Computed values

According to scalar-relativistic r2SCAN, an isolated pair of neutral Pd and Ir atoms (lowest electronic state found) has a highest occupied orbital energy (0.4 Å apart) of -4.68 eV, a highest occupied orbital energy (0.45 Å apart) of -3.93 eV, a highest occupied orbital energy (0.5 Å apart) of -4.80 eV, a highest occupied orbital energy (0.6 Å apart) of -4.94 eV, a highest occupied orbital energy (0.7 Å apart) of -5.03 eV and a highest occupied orbital energy (0.8 Å apart) of -4.99 eV.
According to a mean-field microkinetic model on r2SCAN+rVV10//rev-vdW-DF2 (worse than guessing on published processes), AB-type thermal ALD of IrSi (A = IrCp(C2H4)2, B = SiH$_3$CH$_3$) on Si-terminated IrSi(011) (cell axes b < a < c) (doses: 10 Pa for 2 s then 100 Pa for 10 s, with 5 s purges) (remark: this model missed its lab check; growth from the precursor alone may be false; the model has no sink for the precursor's carbon, so any that stays limits growth; no growth of IrSi, with solid C favoured; that may be false, as this functional puts deposition too far uphill; not yet steady) has a net Ir growth per cycle (100 °C) of 0.00 atoms/nm², a net Si growth per cycle (100 °C) of 0.00 atoms/nm², a net Ir growth per cycle (200 °C) of 0.00 atoms/nm², a net Si growth per cycle (200 °C) of 0.0066 atoms/nm², a net Ir growth per cycle (300 °C) of 0.00 atoms/nm² and a net Si growth per cycle (300 °C) of 0.00 atoms/nm².
At the r2SCAN+rVV10 level, tricarbonyl(trimethylenemethane)ruthenium adsorbed on a full inhibitor layer of acetylacetone (enol) (bound by Hacac + OH* → C5H7O2* + H2O; 2.8 per nm²), less one molecule per cell, on wurtzite-type CoO(0001) surface with a bridging OH coverage of 5.7 nm⁻² (model of the native oxide of Co) (1.40 nm² cell) shows a shortest distance from the molecule's O to the surface's Co of 2.85 Å, a height of the precursor's Ru above the undisturbed layer's top heavy atom of 1.1 Å and a net Bader charge of the adsorbed molecule of -0.05 e.
At the PBE0-D3(BJ)/SMD//B3LYP-D4 level, the process H$_2$O$_2$ + GeH(OH)(GeH$_3$)$_2$ → H$_2$O + GeH(OOH)(GeH$_3$)$_2$ in the aqueous phase (undissociated molecules at 1 mol/L in pure water, no explicit solvent) (remark: checked against only a few measurements) shows a Gibbs energy of reaction at 25 °C of 5.9 kJ/mol.
According to CCSD(T)//ωB97X-D3(BJ), the gas-phase dissociative electron attachment e⁻ + SiH3(NHtBu) → SiH3⁻ + NHtBu (remark: not checked against measurements) has a thermochemical threshold energy at 0 K of 2.74 eV.
At the rev-vdW-DF2 on r2SCAN+rVV10 geometries level, the reaction Si-H + H2O → Si-OH + H2 of one molecule with one Si-H bond in hydrogenated amorphous silicon, with 10% H (modelled as H12Si108) (at one 1.49 Å bond picked as typical, with the attacked Si bonded to H at 1.49, H at 1.49, Si at 2.30 and Si at 2.30 Å, and the leaving H to 1 Si) (remark: barely checked against measurements; a learned potential made the glass; some cells of the glass have a lower form; probably about 0.2 eV too low, to judge by coupled cluster on molecules) shows a transition-state energy (relative to the free gas and the empty glass) of 1.64 eV.
At the r²SCAN level, an O atom (bonded to 3 Ga; 2.93 Å from the defect) at an O vacancy (charge +2; the missing O was bonded to 1 Ga and 3 Zn; nearest metals Ga at 2.1 Å, Zn at 2.2 Å, Zn at 2.2 Å, Zn at 2.2 Å and Ga at 3.0 Å) in amorphous Ga-Zn oxide (Ga:Zn = 1:1) (remark: not checked against measurements; a learned potential made the glass; includes a lasting rearrangement of the glass; without the cell's charged background, about 0.2 eV higher per unit of positive charge; with the core hole its sign may differ) shows an initial-state O 1s binding-energy shift (relative to its element's mean in the defect-free film) of 0.55 eV and an initial-state O 1s binding-energy shift (relative to the same atom without the defect) of 0.21 eV.
At the transition-state theory on ωB97M-V//r2SCAN+rVV10 with a CCSD(T) cluster correction level, the reaction SiHCl3(g) + H* → SiHCl2* + HCl(g) (exchange with a surface group; the two bonds swap partners) at a surface Si atom on H-covered Si(110) (1.25 nm² cell) (remark: not checked against measurements) shows a log10 of the rate of crossing the barrier in s⁻¹ (from the gas at 1 Torr, per free site, 400 °C) of -16.9, a log10 of the rate of crossing the barrier in s⁻¹ (from the gas at 1 Torr, per free site, 600 °C) of -12.5, a log10 of the rate of crossing the barrier in s⁻¹ (from the gas at 1 Torr, per free site, 800 °C) of -9.7, a log10 of the rate of crossing the barrier in s⁻¹ (from the gas at 1 Torr, per free site, 1000 °C) of -7.7, a log10 of the rate constant of crossing the barrier in s⁻¹ (from the adsorbed state, 400 °C) of -8.0 and a log10 of the rate constant of crossing the barrier in s⁻¹ (from the adsorbed state, 600 °C) of -3.2.
At the r2SCAN+rVV10 level, perovskite-type BaTiO$_3$ in which hafnium replaces 7 of the titanium atoms in 8 formula units (one quasi-random cell, stress-free, space group Pm-3m) (remark: not checked against measurements) shows an effective coordination number of Hf of 6, a largest displacement of Hf from its ideal site of 0.00 Å, a mean bond length of Ti of 2.011 Å, a shortest bond of Ti of 2.011 Å, an effective coordination number of Ti of 6 and a largest displacement of Ti from its ideal site of 0.00 Å.
At the ωB97M-V//ωB97X-D3(BJ) level, the gas-phase dissociation SnCl3(OEt)⁺ → SnCl3 + OEt⁺ (rearranged) (remark: not checked against measurements; the ion is at best metastable) shows a dissociation energy at 0 K of -0.48 eV.
According to PBEsol, a single Mo adatom at a close-packed step, with Si in every second site of its edge, of Mo(110) (remark: the same calculation in r2SCAN+rVV10 missed its lab check on barriers; the adatom is metastable, as it's lower once it enters or rearranges the surface; the added element's arrangement is assumed) has a hopping barrier on the upper terrace of 0.619 eV, a hopping barrier along the step's foot of 0.699 eV, a barrier for descending the step by a hop, from its upper edge of 1.749 eV, a Ehrlich-Schwoebel barrier by a hop (descent saddle less terrace saddle) of 1.759 eV, a barrier for descending the step by exchange, from its upper edge of 0.654 eV and a Ehrlich-Schwoebel barrier by exchange (descent saddle less terrace saddle) of 0.663 eV.
At the transition-state theory with Eckart tunneling on ωB97M-V//ωB97X-D3(BJ) level, the gas-phase reaction MoOCl4 + SiH(OSiH3)3 → MoH(OSi(OSiH3)3)Cl4 (second reactant: a molecular model of a hydride; surface modeled: silica) (remark: not checked against measurements) shows a log10 of the reaction probability per collision (100 °C, high-pressure limit) of -18.9, a log10 of the reaction probability per collision (200 °C, high-pressure limit) of -16.3, a log10 of the reaction probability per collision (300 °C, high-pressure limit) of -14.6 and a log10 of the reaction probability per collision (400 °C, high-pressure limit) of -13.4.
At the HSE06-D3(BJ)//r2SCAN+rVV10 level, the reaction O-SiMe3* + Al2Me6 → O-Al2Me5* + SiMe4 (inhibitor's displacement; following O-H* + SiMe3(NMe2) → O-SiMe3* + HNMe2; the grafted Si is bonded to one O of the surface) on hydroxylated α-cristobalite SiO$_2$(101) with 4.9 single silanols per nm² (1.63 nm² cell) (remark: not checked against measurements; a higher saddle may lie on the way) shows an activation barrier (from the adsorbed state) of 2.25 eV, a transition-state energy (relative to the separated reactants) of 1.37 eV, a reverse barrier (from the adsorbed products) of 2.37 eV and an overall barrier (largest rise from any state to a later one, desorption included) of 2.25 eV.
According to r2SCAN-D4//ωB97X-D3(BJ), the gas-phase dissociation tBuOH → tBu + OH (parent molecule: tert-butanol) (remark: not checked against measurements) has a bond dissociation energy at 0 K of 3.72 eV.
At the scalar-relativistic r2SCAN level, an isolated pair of neutral P and Rh atoms (lowest electronic state found, positive if the Rh end is positive) shows a dipole moment (1.8 Å apart) of 0.59 D and a dipole moment (2 Å apart) of 1.79 D.
At the HSE06 on r2SCAN geometries level, a Ga atom (bonded to 5 O; 3.73 Å from the defect) at interstitial H (charge -1; as H on metal; nearest metals Zn at 1.6 Å, In at 2.0 Å, In at 3.3 Å, Ga at 3.4 Å and In at 3.6 Å) in amorphous In-Ga-Zn-O (In:Ga:Zn = 2:2:1) (remark: such values missed their lab check; a learned potential made the glass; usually not the lowest form at this charge; includes a lasting rearrangement of the glass) shows a quadrupole coupling C_Q of ⁷¹Ga of 7.9 MHz.